We ran r2SCAN on the C vacancy at the C core of the basal 30° Shockley partial in SiC [P63mc] (4H polytype, Burgers vector 1/3⟨1-100⟩, line along ⟨11-20⟩, glide plane (0001), core structure: glide set, with its core atoms paired along the line, one defect per 12.3 Å of line) (remark: not checked against measurements) and found that its ε(+1/0) − E_VBM,bulk at the core is 0.90 eV, its bulk defect level (+2/+1) above Ev is 1.23 eV, its bulk defect level (+1/0) above Ev is 1.44 eV, its bulk defect level (0/-1) above Ev is 2.24 eV and its bulk defect level (-1/-2) above Ev is 2.36 eV.